Calculated properties

| Crystal | Case | Theory | Remark | Luminescence band width at 0 K for capture of a hole by the defect with charge +1 [eV] |
|---|---|---|---|---|
| monoclinic hafnium(IV) oxide | Ir in an interstitial position, net spin 1 μB at charge +2 and 0 μB at charge +1 | DD-r2SCAN | the host also self-traps holes; such values missed their lab check | 0.48 |